At the r2SCAN level, BiPO4 (bismuth phosphate) [I41/a] shows a me* of 0.64 m_e.